DFT results

When one impact of a neutral 25 eV Ar atom on Si(100)-(2×1), with one F on each dimer atom (incident along the normal, on a line that passes 1.28 Å from F 1.5 Å above the top and 1.26 Å from Si at the top, slab at 0 K) is calculated with PBEsol on r2SCAN geometries (remark: not checked against measurements; one trajectory, not a mean), the ΔE from the pre-impact slab and free projectile to the relaxed slab and everything that left it, at rest is 1.92 eV.
We ran RPBE on rescaled PBEsol geometries on a free-standing [110] nanowire (d = 1.72 nm) of Pt (space group Fm$\bar{3}$m, No. 225) (43 atoms/cell, 300 K, I ∥ wire axis) (remark: not checked against measurements; the k-mesh may miscount a channel) and found that its G$_{ball}$ is 40.9 G₀, its G$_{ballistic}$/A is 1.31 ×10¹⁵ S/m², its ratio of ballistic conductance per cross-sectional area to that of the bulk is 0.651 and its relative conductivity σ/σ$_{bulk}$ (constant-τ approximation, same τ for both) is 0.434.
When an As vacancy near the interface of Al2O3 on cation-terminated In0.5Ga0.5As(001) (4.8 Å into the In0.5Ga0.5As from interface 2, the lower cation-terminated (001) face of In0.5Ga0.5As against Al2O3, at a site bonded to 2 Ga + 2 In) is calculated with TASK (remark: one site in one model; the defect moves or rebonds away from this site; includes a wider rearrangement of the stack; not converged with the cell's size; the same calculation in HSE06 missed its lab check), the spacing of the (q/q−1) and (q+1/q) charge transition levels, U_eff = ε(q/q−1) − ε(q+1/q), at q = -2 is -0.30 eV.
We ran LAK on r2SCAN geometries on an O atom (neighbours Ga at 1.86 Å (which has 4 O), Zn at 2.07 Å (4 O), Ga at 2.18 Å (5 O), In at 2.27 Å (5 O); 2.53 Å from the defect) at an O vacancy (charge +1; the missing O was bonded to 1 In, 1 Ga and 1 Zn; nearest metals Ga at 1.8 Å, In at 2.1 Å, Zn at 2.7 Å, Zn at 3.0 Å and Ga at 3.4 Å) in amorphous InGaZnO4 (remark: not checked against measurements; a learned potential made the glass; this form is never the stable one in HSE06) and found that its A$_{iso}$(¹⁷O) is -103 MHz, its ¹⁷O hyperfine coupling A$_{xx}$ (smallest-magnitude principal value) is -91.0 MHz, its ¹⁷O hyperfine coupling A$_{yy}$ (intermediate-magnitude principal value) is -91.0 MHz and its largest-magnitude principal value of the ¹⁷O hyperfine tensor is -128 MHz.
When the gas-phase ion-pair formation e⁻ + IrOCl4 → IrCl4⁺ + O⁻ + e⁻ is calculated with CCSD(T)//ωB97X-D3(BJ) (remark: not checked against measurements; some of this molecule's thresholds have a large triples correction), the E$_{th}$ (thermochemical, 0 K) is 11.10 eV.
We ran PBEsol on the step edge parallel to [1$\bar{1}$0] between (110) terraces of WSi$_{2}$ (C11b structure, unreconstructed, one layer high, from the vicinal (2 2 -1) surface with terraces 15.6 Å wide, second lowest-energy edge termination in PBEsol at midway chemical potentials, whose least coordinated atom is Si with 5 neighbours, stoichiometric, mean over the Si atoms with 9 neighbours within 3.13 Å) and found that its displacement Δz from the ideal bulk site along the outward normal of the vicinal surface is 0.10 Å and its mean bond strain with respect to the bulk crystal is 1.0 %.
When a Si atom (in H2ISi; bonded to 2 H and I, and to O of the surface) of reacted SiH2I2 (split into H2ISi (on O and Zr) and I (on Zr)) on clean monoclinic ZrO$_{2}$($\bar{1}$11) surface (coverage 0.75 × 10¹⁴ cm⁻²) is calculated with PBEsol ΔSCF on r2SCAN+rVV10 geometries (remark: not checked against measurements; other products may be lower), the Si 2p3/2 binding energy shift with respect to Si bound to 2 H and 2 I atoms in gaseous SiH$_{2}$I$_{2}$ is -1.19 eV.
When the reaction CHCCHCHCC* → CHCCH* + CHCC* on Si-terminated IrSi(011) (axes b < a < c) is calculated with rev-vdW-DF2 (remark: this method missed its lab check), the reaction barrier measured from the adsorbed reactant is 1.93 eV.